Relaxed structures from a DFT study of P on As's site at the As core of the 90° Shockley partial in GaAs (F-43m)

They can include metastable forms and reference structures, such as a clean host or a free molecule. Learned potentials proposed many of the starting structures, and made any amorphous part.

The defect in the dipole's cell (As287Ga288P), relaxed in r2SCAN:
576
Lattice="19.6274 -19.6999 0.0151 21.968 19.6999 -0.0305 0 0 16.0337" pbc="T T T"
Ga 22.723 -15.997 0.009
As 15.679 -13.532 0.009
As 22.624 -13.539 0.006
Ga 18.002 -12.709 0.011
As 10.981 -10.25 0.021
As 17.97 -10.249 0.008
Ga 20.291 -9.434 0.006
As 20.326 -6.975 0.006
As 27.202 -6.991 -0.001
Ga 22.643 -6.152 0.002
Ga 29.505 -6.203 0.017
Ga 8.595 -6.114 0.017
Ga 15.705 -6.138 0
As 8.502 -3.658 0.017
As 22.768 -3.692 0.001
As 29.577 -3.746 0.004
Ga 3.807 -2.865 0.014
Ga 18.193 -2.867 0
Ga 25.087 -2.863 -0.007
As 18.536 -0.422 0
Ga 1.102 0.416 0.02
As 35.444 2.822 -0.001
As 21.142 2.871 -0.004
As 14.36 3 -0.01
Ga 23.472 3.709 -0.006
Ga 37.755 3.71 -0.014
Ga 16.641 3.752 -0.001
As 30.602 6.106 0.031
As 16.71 6.187 0.005
As 23.582 6.163 -0.002
Ga 19.003 6.991 -0.002
Ga 25.911 6.978 0.002
Ga 32.939 6.961 -0.001
As 12.132 9.411 -0.013
As 19.022 9.438 0.002
As 25.947 9.438 -0.002
Ga 14.423 10.215 0.019
Ga 21.319 10.265 -0.006
Ga 28.272 10.263 0.01
As 21.278 12.72 -0.01
As 28.246 12.727 -0.006
Ga 16.683 13.463 -0.008
Ga 23.581 13.544 -0.013
As 23.469 15.999 -0.023
As 3.444 -0.415 0.076
Ga 7.908 0.397 0.057
Ga 30.586 3.621 0.085
As 14.396 12.658 0.059
Ga 31.899 -3.041 0.162
Ga 13.889 0.618 0.268
As 32.43 -0.642 0.711
Ga 11.645 0.608 1.302
As 34.72 -0.621 1.739
Ga 12.18 -6.048 1.943
As 12.242 -3.566 1.851
As 28.791 -0.476 1.946
Ga 24.329 0.427 1.932
As 10.97 2.93 1.894
Ga 8.704 7.008 1.945
As 16.981 -16.816 2.01
Ga 19.287 -15.985 2.014
As 19.171 -13.532 2.011
As 26.046 -13.508 1.988
Ga 14.472 -12.743 2.015
Ga 21.477 -12.715 2.009
As 14.467 -10.261 2.009
As 21.441 -10.26 2.006
As 28.305 -10.26 1.988
Ga 30.614 -9.51 2.002
Ga 9.818 -9.386 2.03
Ga 16.803 -9.432 2.014
Ga 23.743 -9.434 2.006
As 30.605 -7.083 2.007
As 16.842 -6.963 2.018
As 23.771 -6.981 2.005
As 9.829 -6.895 2.016
Ga 19.18 -6.151 2.012
Ga 26.076 -6.175 2.001
As 5.022 -3.669 2.026
As 19.309 -3.691 2.017
As 26.177 -3.718 1.994
Ga 35.103 -3.041 2.008
Ga 21.646 -2.857 2.002
Ga 28.483 -2.934 2.007
Ga 14.687 -2.807 1.978
As 21.975 -0.409 1.984
Ga 17.502 0.412 2.031
Ga 39.267 0.431 1.969
As 4.237 2.871 1.998
As 17.717 2.87 2.004
As 24.637 2.874 1.987
Ga 34.155 3.572 2.005
Ga 20.019 3.699 2.003
Ga 27.009 3.671 1.997
Ga 6.492 3.751 1.96
Ga 13.212 3.82 1.968
As 27.088 6.14 2
As 34.101 6.073 1.993
As 13.27 6.239 2
As 20.127 6.154 2.003
Ga 29.436 6.946 2.041
Ga 15.572 6.989 2.008
Ga 22.434 6.988 2.002
As 15.576 9.427 2.02
As 22.471 9.446 2.001
As 29.463 9.433 2.014
Ga 17.868 10.24 2.007
Ga 24.785 10.273 2.001
As 17.828 12.688 2.006
As 24.759 12.733 1.995
Ga 20.112 13.524 1.995
Ga 27.078 13.571 2.001
As 19.993 15.978 1.977
Ga 22.275 16.816 1.977
As 21.953 19.273 1.983
Ga 32.891 -6.304 2.114
Ga 7.344 -2.791 2.063
As 15.212 -0.398 2.06
Ga 4.646 0.422 2.064
As 31.71 2.764 2.134
As 32.851 -3.874 2.219
As 7.029 -0.338 2.201
Ga 31.037 0.387 2.445
As 11.756 -0.361 3.632
Ga 11.193 -2.749 3.912
As 38.071 -0.43 3.912
Ga 27.648 0.405 3.902
Ga 35.689 0.415 3.877
Ga 9.858 3.799 3.923
As 9.846 6.231 3.941
As 20.438 -16.824 4.017
Ga 22.731 -15.996 4.02
As 15.677 -13.542 4.014
As 22.618 -13.545 4.014
Ga 18.001 -12.717 4.014
Ga 24.91 -12.724 4.007
As 10.982 -10.261 4.026
As 17.973 -10.259 4.012
As 24.865 -10.277 4.008
Ga 27.16 -9.481 3.998
Ga 13.306 -9.385 4.005
Ga 20.292 -9.44 4.011
As 20.33 -6.983 4.01
As 27.158 -7.047 4.005
As 13.325 -6.897 3.983
Ga 29.467 -6.338 4.011
Ga 22.643 -6.154 4.007
Ga 15.683 -6.107 4.02
Ga 8.673 -5.999 4.027
As 29.462 -3.922 4
As 36.232 -3.77 4.032
As 22.767 -3.698 4.002
As 15.781 -3.641 4.03
As 8.699 -3.492 4.031
Ga 3.779 -2.878 4.017
Ga 25.082 -2.876 3.996
Ga 18.164 -2.847 4.018
As 3.44 -0.423 4.016
As 25.35 -0.422 3.972
Ga 1.123 0.421 3.993
Ga 14.055 0.396 4.046
Ga 20.875 0.421 4.023
As 28.15 2.828 4.023
As 14.285 2.87 3.956
As 21.155 2.873 4.003
As 35.415 2.857 3.994
As 7.574 2.996 3.989
Ga 16.579 3.686 4.001
Ga 23.487 3.704 3.996
Ga 37.754 3.7 3.977
As 16.679 6.142 4.01
As 23.596 6.165 4.001
Ga 32.941 6.945 4.007
Ga 12.136 7.015 4.003
Ga 18.979 6.962 4.005
Ga 25.926 6.989 4.002
As 12.128 9.442 4.009
As 19.009 9.414 4.006
As 25.969 9.459 4.001
Ga 14.436 10.194 4.037
Ga 21.305 10.251 4.004
Ga 28.301 10.303 4.01
As 21.268 12.707 3.999
As 28.305 12.787 3.999
Ga 16.686 13.48 4.019
Ga 23.569 13.533 3.996
As 23.449 15.987 3.985
Ga 18.846 16.818 3.979
As 18.526 -0.404 4.075
Ga 30.572 3.608 4.13
As 30.598 6.095 4.071
As 14.42 12.623 4.08
Ga 31.671 -3.046 4.233
Ga 8.069 0.607 4.288
As 31.157 -0.642 4.766
Ga 10.308 0.598 5.326
As 28.855 -0.623 5.76
As 34.776 -0.481 5.926
Ga 39.247 0.42 5.927
As 10.94 2.921 5.905
As 16.958 -16.824 6.015
Ga 19.272 -15.996 6.019
As 19.161 -13.541 6.021
As 26.044 -13.506 6.025
Ga 14.509 -12.7 6.018
Ga 21.47 -12.724 6.02
As 21.432 -10.268 6.018
As 28.308 -10.262 6.002
As 14.486 -10.233 6.005
Ga 30.609 -9.486 6.03
Ga 9.818 -9.392 6.029
Ga 16.818 -9.422 6.015
Ga 23.734 -9.445 6.01
As 30.602 -7.056 6.039
As 16.857 -6.963 6.009
As 23.757 -6.994 6.013
As 9.828 -6.901 6.028
Ga 19.191 -6.151 6.013
Ga 26.061 -6.205 6.011
Ga 12.176 -6.05 6.007
As 26.131 -3.758 6.011
As 4.995 -3.699 6.014
As 19.322 -3.695 6.009
As 12.23 -3.564 6.005
Ga 28.429 -3.027 5.986
Ga 21.659 -2.864 6.009
Ga 35.075 -2.945 6.019
Ga 7.303 -2.811 6.013
As 21.992 -0.416 6.018
Ga 24.31 0.438 5.998
As 4.233 2.876 6.013
As 17.695 2.868 6.011
As 24.622 2.883 6.008
Ga 13.231 3.712 5.97
Ga 20.012 3.688 6.004
Ga 26.978 3.698 6.001
Ga 34.235 3.691 6.037
Ga 6.498 3.753 6.018
As 20.122 6.148 6.009
As 13.256 6.161 5.99
As 27.078 6.16 6.013
As 34.155 6.153 6.011
Ga 8.709 6.999 5.963
Ga 15.553 6.959 6.017
Ga 22.432 6.977 6.004
Ga 29.422 6.972 6.048
As 15.572 9.401 6.039
As 22.467 9.435 6.006
As 29.457 9.45 6.022
Ga 17.866 10.22 6.012
Ga 24.782 10.258 6.004
As 17.837 12.666 6.01
As 24.748 12.717 5.999
Ga 20.113 13.529 6.002
Ga 27.064 13.548 5.997
As 20.001 15.987 5.989
Ga 22.283 16.826 5.989
As 21.971 19.285 5.964
Ga 32.896 -6.291 6.093
Ga 14.642 -2.779 6.056
As 6.748 -0.402 6.094
Ga 4.467 0.412 6.054
Ga 17.326 0.422 6.071
As 32.864 -3.857 6.173
As 14.933 -0.329 6.197
As 31.909 2.823 6.152
Ga 32.551 0.441 6.458
As 10.198 -0.388 7.636
Ga 10.814 -2.774 7.912
As 25.512 -0.421 7.939
Ga 27.904 0.417 7.899
Ga 35.929 0.392 7.881
Ga 9.873 3.768 7.925
As 20.43 -16.826 8.026
Ga 22.722 -15.997 8.026
As 15.68 -13.53 8.027
As 22.623 -13.54 8.024
Ga 18.003 -12.709 8.028
Ga 24.906 -12.681 8.016
As 10.982 -10.251 8.038
As 17.971 -10.248 8.024
As 24.879 -10.237 8.016
Ga 13.316 -9.413 8.014
Ga 20.291 -9.433 8.022
Ga 27.183 -9.44 8.005
As 20.327 -6.974 8.023
As 27.202 -6.991 8.017
As 13.356 -6.941 7.99
Ga 22.645 -6.152 8.02
Ga 29.505 -6.204 8.037
Ga 8.595 -6.114 8.033
Ga 15.706 -6.138 8.017
As 36.224 -3.796 8.005
As 8.502 -3.658 8.033
As 15.834 -3.682 8.011
As 22.771 -3.692 8.019
As 29.563 -3.746 8.031
Ga 3.805 -2.866 8.031
Ga 18.194 -2.866 8.016
Ga 25.092 -2.863 8.013
As 18.536 -0.422 8.017
As 38.223 -0.437 7.964
Ga 1.102 0.415 8.038
Ga 20.857 0.423 8
As 35.445 2.827 8.02
As 7.629 2.877 7.998
As 21.143 2.872 8.012
As 28.187 2.856 7.983
As 14.359 3.001 8.007
Ga 23.473 3.708 8.01
Ga 37.757 3.712 8.004
Ga 16.64 3.753 8.017
As 30.603 6.104 8.048
As 9.84 6.203 7.961
As 16.708 6.189 8.024
As 23.582 6.163 8.014
Ga 12.138 6.978 7.992
Ga 19.002 6.992 8.015
Ga 25.911 6.977 8.018
Ga 32.939 6.96 8.016
As 12.132 9.409 8.004
As 19.021 9.438 8.02
As 25.946 9.438 8.015
Ga 14.427 10.205 8.044
Ga 21.318 10.265 8.011
Ga 28.272 10.262 8.026
As 21.277 12.72 8.008
As 28.246 12.726 8.01
Ga 16.685 13.462 8.008
Ga 23.58 13.544 8.005
As 23.466 15.999 7.996
Ga 18.844 16.798 7.997
As 3.443 -0.415 8.094
Ga 7.907 0.397 8.074
Ga 30.588 3.618 8.103
As 14.401 12.645 8.086
Ga 31.871 -3.016 8.241
Ga 13.889 0.618 8.285
As 32.431 -0.627 8.741
Ga 11.644 0.608 9.319
As 34.723 -0.62 9.756
As 12.242 -3.566 9.868
Ga 24.33 0.427 9.949
As 10.97 2.93 9.911
As 16.981 -16.816 10.028
Ga 19.287 -15.985 10.032
As 19.171 -13.532 10.028
As 26.046 -13.507 10.005
Ga 14.472 -12.742 10.032
Ga 21.478 -12.715 10.026
As 14.467 -10.26 10.026
As 21.441 -10.259 10.024
As 28.306 -10.259 10.005
Ga 30.615 -9.509 10.018
Ga 9.818 -9.386 10.046
Ga 16.803 -9.431 10.031
Ga 23.743 -9.433 10.024
As 30.606 -7.081 10.026
As 16.843 -6.963 10.035
As 23.772 -6.981 10.022
As 9.829 -6.895 10.033
Ga 19.18 -6.151 10.028
Ga 26.077 -6.174 10.019
Ga 12.18 -6.048 9.959
As 5.022 -3.669 10.043
As 19.309 -3.69 10.033
As 26.178 -3.717 10.019
Ga 35.103 -3.04 10.027
Ga 21.646 -2.857 10.018
Ga 28.484 -2.933 10.038
Ga 14.687 -2.807 9.995
As 28.796 -0.475 9.968
As 21.976 -0.409 10.001
Ga 17.502 0.412 10.048
Ga 39.268 0.431 9.988
As 4.237 2.871 10.015
As 17.717 2.87 10.021
As 24.638 2.874 10.004
Ga 34.155 3.573 10.027
Ga 20.019 3.699 10.02
Ga 27.01 3.671 10.014
Ga 6.492 3.752 9.976
Ga 13.212 3.82 9.985
As 27.089 6.14 10.017
As 34.102 6.074 10.012
As 13.27 6.239 10.018
As 20.128 6.154 10.019
Ga 8.704 7.009 9.961
Ga 15.572 6.99 10.029
Ga 22.435 6.988 10.019
As 15.576 9.427 10.048
As 22.471 9.446 10.017
As 29.463 9.433 10.03
Ga 17.868 10.241 10.026
Ga 24.785 10.273 10.017
As 17.828 12.688 10.025
As 24.759 12.733 10.012
Ga 20.112 13.524 10.014
Ga 27.078 13.571 10.017
As 19.993 15.978 10.006
Ga 22.275 16.816 10
As 21.953 19.273 10.002
Ga 32.891 -6.302 10.135
Ga 7.344 -2.791 10.08
As 15.212 -0.398 10.076
Ga 4.646 0.422 10.081
Ga 29.436 6.946 10.057
As 7.029 -0.338 10.219
As 31.709 2.767 10.157
As 32.853 -3.871 10.272
Ga 31.04 0.389 10.479
As 11.756 -0.361 11.649
Ga 11.193 -2.749 11.929
As 38.069 -0.429 11.931
Ga 27.65 0.405 11.922
Ga 35.684 0.408 11.898
Ga 9.859 3.801 11.94
As 20.439 -16.824 12.034
Ga 22.732 -15.995 12.037
As 15.676 -13.543 12.031
As 22.619 -13.545 12.031
Ga 18 -12.718 12.031
Ga 24.911 -12.723 12.024
As 10.982 -10.259 12.043
As 17.972 -10.259 12.029
As 24.867 -10.276 12.025
Ga 27.162 -9.48 12.015
Ga 13.306 -9.385 12.021
Ga 20.292 -9.441 12.028
As 20.329 -6.983 12.027
As 27.159 -7.046 12.023
As 13.325 -6.896 11.999
Ga 29.467 -6.335 12.03
Ga 22.642 -6.154 12.024
Ga 15.683 -6.107 12.037
Ga 8.673 -5.999 12.044
As 29.478 -3.921 12.028
As 22.764 -3.698 12.019
As 15.781 -3.641 12.046
As 8.699 -3.492 12.047
Ga 3.781 -2.877 12.035
Ga 25.078 -2.875 12.015
Ga 18.164 -2.847 12.034
As 3.441 -0.422 12.034
As 25.351 -0.422 11.99
Ga 1.124 0.421 12.011
Ga 20.874 0.421 12.039
As 28.149 2.829 12.042
As 14.285 2.87 11.973
As 21.156 2.873 12.02
As 35.414 2.853 12.014
As 7.574 2.998 12.005
Ga 16.58 3.685 12.018
Ga 23.486 3.704 12.012
Ga 37.752 3.699 11.994
As 16.68 6.14 12.029
As 9.847 6.233 11.958
As 23.596 6.166 12.017
Ga 32.941 6.947 12.024
Ga 12.137 7.018 12.02
Ga 18.98 6.961 12.023
Ga 25.926 6.989 12.018
As 12.128 9.446 12.026
As 19.01 9.414 12.024
As 25.969 9.459 12.017
Ga 21.307 10.251 12.022
Ga 28.301 10.303 12.026
As 21.269 12.706 12.017
As 28.306 12.787 12.016
Ga 16.683 13.482 12.035
Ga 23.57 13.533 12.013
As 23.451 15.987 12.004
Ga 18.835 16.818 12.004
As 36.217 -3.769 12.06
As 18.526 -0.404 12.091
Ga 14.055 0.396 12.063
Ga 30.569 3.613 12.149
As 30.596 6.099 12.089
Ga 14.433 10.206 12.062
As 14.414 12.639 12.108
Ga 31.697 -3.071 12.312
Ga 8.069 0.608 12.305
As 31.161 -0.657 12.798
Ga 10.309 0.598 13.343
As 28.854 -0.627 13.78
As 34.762 -0.494 13.942
Ga 39.247 0.42 13.943
As 10.941 2.922 13.921
As 16.959 -16.824 14.032
Ga 19.272 -15.996 14.036
As 19.161 -13.541 14.038
As 26.047 -13.502 14.042
Ga 14.509 -12.7 14.035
Ga 21.47 -12.724 14.036
As 21.432 -10.268 14.035
As 28.316 -10.253 14.019
As 14.486 -10.232 14.022
Ga 30.618 -9.473 14.047
Ga 9.818 -9.39 14.046
Ga 16.818 -9.422 14.032
Ga 23.734 -9.445 14.027
As 16.856 -6.963 14.026
As 23.756 -6.995 14.03
As 9.828 -6.9 14.045
Ga 19.19 -6.151 14.03
Ga 26.06 -6.205 14.028
Ga 12.176 -6.05 14.024
As 26.129 -3.759 14.028
As 4.997 -3.699 14.031
As 19.32 -3.696 14.025
As 12.23 -3.563 14.022
Ga 28.426 -3.031 14.004
Ga 35.015 -2.968 14.038
Ga 21.655 -2.863 14.026
Ga 7.305 -2.81 14.03
As 21.99 -0.416 14.034
Ga 24.308 0.439 14.014
As 4.235 2.877 14.03
As 17.696 2.866 14.028
As 24.621 2.884 14.025
Ga 13.231 3.712 13.986
Ga 20.013 3.688 14.021
Ga 26.976 3.7 14.018
Ga 6.5 3.757 14.035
As 20.123 6.147 14.026
As 13.256 6.162 14.007
As 27.077 6.161 14.03
As 34.155 6.155 14.027
Ga 8.712 7.005 13.979
Ga 15.553 6.96 14.034
Ga 22.433 6.976 14.021
As 22.468 9.435 14.023
As 29.457 9.451 14.039
Ga 17.867 10.221 14.029
Ga 24.783 10.258 14.021
As 17.835 12.667 14.027
As 24.75 12.717 14.016
Ga 20.113 13.528 14.019
Ga 27.066 13.548 14.013
As 20 15.986 14.005
Ga 22.283 16.826 14.006
As 21.971 19.286 13.981
As 30.615 -7.038 14.055
Ga 32.897 -6.219 14.113
Ga 14.642 -2.78 14.073
As 6.749 -0.401 14.111
Ga 4.469 0.414 14.071
Ga 17.326 0.42 14.088
Ga 34.234 3.693 14.054
Ga 29.421 6.975 14.065
As 15.573 9.403 14.056
P 32.865 -3.852 14.188
As 14.933 -0.33 14.214
As 31.907 2.828 14.168
Ga 32.546 0.448 14.477
As 10.198 -0.387 15.653
Ga 10.815 -2.774 15.929
Ga 27.9 0.417 15.912
Ga 35.924 0.383 15.894
Ga 9.873 3.77 15.941
As 20.431 -16.825 16.043
Ga 24.907 -12.68 16.033
As 24.88 -10.236 16.033
Ga 13.315 -9.413 16.031
Ga 27.184 -9.439 16.022
As 13.356 -6.941 16.007
As 36.209 -3.796 16.012
As 15.834 -3.682 16.028
As 25.508 -0.421 15.955
As 38.221 -0.437 15.979
Ga 20.856 0.422 16.017
As 7.63 2.878 16.015
As 28.185 2.857 15.999
As 9.841 6.204 15.978
Ga 12.138 6.979 16.008
Ga 18.833 16.799 16.005
